First-principles data

compound	space group	method	wavenumber of the lowest-lying optical phonon at the Brillouin zone centre (negative if imaginary) [cm-1]
BaSrCa2Bi2O	I4mm	MACE-MPA-0 (machine-learned potential)	50.71